Within LAK on r²SCAN geometries, a Ga atom (neighbours O at 1.78, 1.85 and 1.90 Å; H at 1.59 Å; nearest metal In at 3.08 Å; 1.59 Å from the defect) at an O vacancy holding one H (charge -1; as H on metal; the missing O was bonded to 2 In and 1 Ga; nearest metals Ga at 1.8 Å, In at 2.2 Å, In at 2.2 Å, Ga at 3.4 Å and In at 3.5 Å) in a-InGaZnO (In:Ga:Zn = 2:3:1) (remark: such values missed their lab check; a learned potential made the glass; it may ionize in a larger cell; metals trap two of the electrons, and in HSE06 such forms are almost never as stable as charge +1; includes a lasting rearrangement of the glass) is found to have a quadrupole coupling C_Q of ⁷¹Ga of -24.1 MHz and a field-gradient asymmetry η of 0.59.